At the PBEsol+SOC level, USn₃ [P4/mmm] shows a net magnetic moment μ of 0.00 μB/atom. At the DFT-PBEsol level, CdMg₅Te₆ [P3m1] shows an elastic stiffness c33 of 59.35 GPa, an elastic stiffness c44 of 10.44 GPa, a Poisson's ratio (Voigt–Reuss–Hill average) of 0.354, a polycrystalline longitudinal sound velocity of 3.598 km s⁻¹, a transverse elastic wave velocity in the polycrystal of 1.710 km s⁻¹ and a Debye temperature derived from elastic moduli of 177.6 K. At the DFT (r2SCAN) level, Cs₂CuRhF₆ [Fm-3m] shows a heat of formation of -2.26 eV atom⁻¹. According to MS2, TaPd₇ [Fm-3m] has a N(E) within ~0.2 eV of E_F of 0.803 states/eV per atom. According to TPSS, Ag₃CuSe₂ [R-3m] (remark: doubtful: it includes the strain energy of another functional's geometry) has a ΔE (vs. R32 phase) of 146.3 meV per atom. At the hybrid DFT (HSE06) level, Hf₂NbC₂N [Imm2] shows a computed band gap E_g of 0.00 eV. As measured, unstrained ZnGeAs2 (chalcopyrite, I-42d) has a band gap of 1.15 eV (at Γ). According to r2SCAN0, chalcopyrite ZnGeAs₂ [I-42d] (uniaxial strain ∥ [100]: +0.8%) has a computed minimum direct band gap of 1.774 eV. At the DFT (r2SCAN) level, HfZrMoN2 [Cm] shows a N(E) within ~0.2 eV of E_F of 0.249 states/eV per atom. According to DFT (r2SCAN), Hf₄CoCu₃ [Pmm2] has a calculated density of 12.13 g/cm3, an avg. NN distance r_NN of 2.618 Å, a lattice parameter a of 3.219 Å, a cell parameter along the b axis of 4.124 Å, a c of 9.932 Å and a mean Hf-site bond distance (CN = 7) of 2.720 Å. According to hybrid DFT (HSE06), CaTl2Po4 [I4/mmm] (remark: doubtful: it includes the strain energy of another functional's geometry) has a heat of formation of -0.45 eV atom⁻¹. According to DFT-PBEsol, Ba2Li6In [P-3m1] (+1.5% uniaxial strain along [0001]) has a cell volume per atom of 27.9 Å3/atom. At the DFT-PBEsol level, CaLa₂CoO₆ [R-3] (remark: without LO-TO splitting) shows a highest optical phonon frequency at Γ of 667 cm^-1.